Simulation summary

Dy3NiAlS7 (P63) / PBE / formation energy: -1.85 eV/atom
ordered Sn0.5Ge0.25Si0.25O2 (P2) / WC / calculated smallest direct gap: 1.935 eV
ordered ZrTa0.5Nb0.5N2 (Pmm2), +2% (001) biaxial strain / r2SCAN+rVV10 / density of states within about 0.2 eV of the Fermi level: 0.320 states/eV per atom
CuLuOsY (F-43m) / PBE / formation energy: -0.28 eV/atom